Simulation summary

Within r2SCANh, Ag16Be7Ge8VS32 (No. 5) is found to have a largest atomic moment of 2.24 μB and a magnetisation of 0.03 T.
Within r²SCAN, Mn2Al5 (No. 194) is found to have a largest atomic moment of 2.51 μB, a magnetisation of 0.00 T, a size of the spin polarisation at Fermi level of 0.00 % and a lead of parallel spins over the best other order of -34 meV per magnetic atom.
Within r²SCAN, FeCoPt2 (No. 123) is found to have a largest atomic moment of 3.28 μB, a magnetisation of 1.28 T and a size of the spin polarisation at Fermi level of 56 %.
Within r²SCAN, Tb3Fe2Ni7 (No. 166) (remark: 4f moments left out) is found to have a largest atomic moment of 2.90 μB, a magnetisation of 0.00 T, a size of the spin polarisation at Fermi level of 0.00 % and a lead of parallel spins over the best other order of -10 meV per magnetic atom.
YFeAl4 (No. 11) was studied in r²SCAN, where its largest atomic moment equals 1.86 μB, its magnetisation equals 0.00 T, its size of the spin polarisation at Fermi level equals 0.00 % and its lead of parallel spins over the best other order equals -72.1 meV per magnetic atom.
Fe2Co3 (No. 139) was studied in OFR2, where its largest atomic moment equals 2.81 μB, its magnetisation equals 2.26 T, its size of the spin polarisation at Fermi level equals 39 % and its lead of parallel spins over the best other order equals 92 meV per magnetic atom.
Sc8V7WO32 (No. 1) was studied in r²SCAN (remark: the magnetic order is undecided), where its largest atomic moment equals 0.70 μB, its magnetisation equals 0.00 T and its lead of parallel spins over the best other order equals -1 meV per magnetic atom.
Within r2SCAN+rVV10, MnRh7Se36Cl24 (P1) (remark: the magnetic order is undecided) is found to have a largest atomic moment of 3.60 μB, a magnetisation of 0.03 T and a lead of parallel spins over the best other order of 0.0 meV per magnetic atom.
Sr7MgW16O48 (C2/m) was studied in r2SCAN+U, where its largest atomic moment equals 0.44 μB, its magnetisation equals 0.00 T and its lead of parallel spins over the best other order equals -2 meV per magnetic atom.
Ti16Sn3WO40 (P1) was studied in r²SCAN (remark: the magnetic order is undecided), where its largest atomic moment equals 0.43 μB, its magnetisation equals 0.03 T and its size of the spin polarisation at Fermi level equals 55 %.
Within r²SCAN, ScCoGe2 (No. 55) is found to have a largest atomic moment of 1.05 μB, a magnetisation of 0.04 T, a size of the spin polarisation at Fermi level of 5 % and a lead of parallel spins over the best other order of -10 meV per magnetic atom.
Y24Cu7CrO48 (No. 2) was studied in r2SCANh (remark: the magnetic order is undecided), where its largest atomic moment equals 2.29 μB and its magnetisation equals 0.03 T.